DFT results

Y8BTe4S3 [R-3m, No. 166] by r2SCAN+rVV10 -> interband ε2 (0.5 eV) 25, interband ε2 (0.75 eV) 17, interband ε2 (1 eV) 14, interband ε2 (1.25 eV) 7.1, interband ε2 (1.5 eV) 8.3, interband ε2 (2 eV) 8.9
TiPdAuGa [F-43m] by r2SCAN meta-GGA -> interband ε2 (0.5 eV) 22, interband ε2 (0.75 eV) 35, interband ε2 (1 eV) 35, interband ε2 (1.25 eV) 20, interband ε2 (1.5 eV) 14, interband ε2 (2 eV) 13
CaFeCoC2 [I-4m2, No. 119] by r2SCAN meta-GGA -> interband ε2 (0.5 eV) 17, interband ε2 (0.75 eV) 15, interband ε2 (1 eV) 17, interband ε2 (1.25 eV) 15, interband ε2 (1.5 eV) 16, interband ε2 (2 eV) 15
Eu2O2S [P-3m1, No. 164] by r2SCAN meta-GGA -> interband ε2 (3 eV) 0.78, interband ε2 (5 eV) 2.8